Computed values

| Crystal | Symmetry | Theory | Thermal pressure coefficient at 300 K (PBEsol) [MPa/K] |
|---|---|---|---|
| L12 TiAl3 | Pm-3m | PBEsol | 3.94 |
| Fe2VAl | Fm-3m | PBEsol | 5.20 |